Simulation summary

HfSe2I2 (C2/m) was studied in GW (G₀W₀@HSE06), where its theoretical band-gap energy equals 2.6 eV.
cubic In<sub>3</sub>Pb (Pm-3m) was studied in DFT-r2SCAN (remark: doubtful), where its density of states within about 0.2 eV of the Fermi energy equals 0.382 states/eV per atom and its average v<sub>F</sub> equals 10.64 10⁵ m/s.
monoclinic Sn<sub>2</sub>Si<sub>3</sub>C<sub>3</sub> (Pm) (+1% biaxial strain in the (100) plane) was studied in PET-MAD-S 1.6 (machine-learned potential), where its lowest ω<sub>opt</sub>(Γ) (< 0 if imaginary) equals 66.25 cm⁻¹.
MgLaNi2Bi2 (P-3m1) was studied in DFT-r2SCAN, where its lowest ω<sub>opt</sub>(Γ) (< 0 if imaginary) equals 54.30 cm⁻¹.
Within DFT-r2SCAN, β-SrHN is found to have an atomic volume of 14 Å^3/atom.
GeF4 (I-43m) (at 6 GPa) was studied in HSE06+D3, where its atomic volume equals 12 Å^3/atom.
Within DFT-r2SCAN, wolframite-type magnesium molybdate (P2/c) (at 2 GPa) is found to have a static dielectric constant ε<sub>0</sub> of 14. In the lab, MgMoO4 (C2/m) at ambient pressure shows a static permittivity of 7.07 (ceramic, at microwave frequency).
Ti2Ru4IrAl3 (P4mm) was studied in DFT-PBEsol (remark: without LO-TO splitting), where its ω<sub>max</sub>(Γ) equals 386 cm⁻¹.
CuPN2 (I-42d) was studied in PET-OMat-S (machine-learned potential), where its E<sub>form</sub> equals -0.2 eV/atom.
cubic Ga<sub>4</sub>AsBi<sub>3</sub> (P-43m) was studied in DFT-HSE06, where its lowest ω<sub>opt</sub>(Γ) (< 0 if imaginary) equals 41.58 cm⁻¹.
Within vdW-DF-cx, rhombohedral InGaSSe (R3m) (-3% biaxial strain in the (0001) plane) is found to have an atomic volume of 25 Å^3/atom.
hexagonal TiRhPt (P6<sub>3</sub>/mmc) was studied in DFT-r2SCAN, where its density of states within about 0.2 eV of the Fermi energy equals 0.681 states/eV per atom, its orientationally averaged unscreened plasma frequency equals 3.580 eV, its intraband plasma energy for polarisation parallel to the basal plane equals 3.137 eV, its intraband plasma frequency ω<sub>p</sub> (E ∥ c) equals 4.332 eV, its directionally averaged resistivity–mean free path product equals 14.04 10⁻¹⁶ Ω m² and its product of resistivity and electron mean free path in the ab plane equals 20.47 10⁻¹⁶ Ω m².
Within DFT-r2SCAN, monoclinic Cs<sub>2</sub>Al<sub>2</sub>P<sub>2</sub>S (C2/m) is found to have an E<sub>form</sub> of -1.0 eV/atom.
Within r2SCAN+D3(BJ), ZrSn2S5Se (P3m1) (+0.8% biaxial strain in the (0001) plane) (remark: without LO-TO splitting) is found to have an ω<sub>max</sub>(Γ) of 348 cm⁻¹.
orthorhombic Ti<sub>2</sub>TaCN<sub>2</sub> (Imm2) was studied in DFT-PBEsol (remark: without LO-TO splitting), where its ω<sub>max</sub>(Γ) equals 695 cm⁻¹.
Within DFT-PBEsol, Hf2TiSi6 (C222) is found to have an atomic volume of 15 Å^3/atom.
Within DFT-HSE06, monoclinic CaGe<sub>2</sub>P<sub>2</sub> (C2/m) is found to have a theoretical band-gap energy of 0.0 eV.
trigonal KNaTeBr<sub>6</sub> (P312) was studied in r2SCAN+D3(BJ)-ATM, where its mean electronic dielectric constant ε<sub>∞</sub> equals 3.457, its polarization-averaged long-wavelength refractive index equals 1.859 and its optical anisotropy Δn (n<sub>e</sub> − n<sub>o</sub>) equals -0.052.
tetragonal MgZnGeSe<sub>4</sub> (I-4) was studied in PET-MAD-S 1.6 (machine-learned potential), where its c<sub>44</sub> equals 28.82 GPa, its Poisson's ratio (Voigt–Reuss–Hill average) equals 0.277, its polycrystalline longitudinal elastic wave velocity v<sub>l</sub> equals 3.660 km s⁻¹, its transverse acoustic velocity v<sub>T</sub> in polycrystalline form equals 2.031 km s⁻¹ and its θ<sub>D</sub>^el equals 227.3 K.
trigonal TiPt<sub>2</sub>S<sub>3</sub>Se<sub>3</sub> (P3m1) was studied in rVV10, where its c<sub>33</sub> equals 34.01 GPa, its c<sub>44</sub> equals 16.95 GPa and its Poisson's ratio (Voigt–Reuss–Hill average) equals 0.256.
tetragonal LaFe<sub>2</sub>C<sub>2</sub> (I4/mmm) was studied in DFT-PBEsol, where its lowest ω<sub>opt</sub>(Γ) (< 0 if imaginary) equals 105.0 cm⁻¹.
HfSnO4 (Cmmm) was studied in DFT-PBEsol, where its lowest ω<sub>opt</sub>(Γ) (< 0 if imaginary) equals 116.2 cm⁻¹, its average lattice thermal conductivity at 300 K equals 29.00 W/m-K and its orientation-averaged phonon thermal conductivity at 300 K for isotopically pure material equals 29.50 W/m-K.
hexagonal BiCuO<sub>2</sub> (P6<sub>3</sub>/mmc) was studied in DFT-PBEsol, where its compression modulus equals 107 GPa.
Within r2SCAN+SOC, cubic Pd<sub>7</sub>Au (Fm-3m) is found to have a density of states within about 0.2 eV of the Fermi energy of 1.643 states/eV per atom.